DFT results

Task: estimate the GGA-PBEsol result for CoAl3 (P63/mmc).
Answer: density of states N(E) averaged over approximately E_F ± 0.2 eV 0.204 states/eV per atom

Task: estimate the HSE06 hybrid DFT result for Ru3GaAl2 (Cmmm, #65).
Answer: density of states N(E) averaged over approximately E_F ± 0.2 eV 0.663 states/eV per atom

Task: estimate the HSE06 hybrid DFT result for the (10-11) surface of Ba3Sr2In4 (P-3m1) (13.8 Å film).
Answer: density of states N(E) averaged over approximately E_F ± 0.2 eV 0.542 states/eV per atom

Task: estimate the HSEsol result for a ZrTa2Nb3(110) slab (P4/mmm, #123) (slab thickness = 7.0 Å).
Answer: density of states N(E) averaged over approximately E_F ± 0.2 eV 0.934 states/eV per atom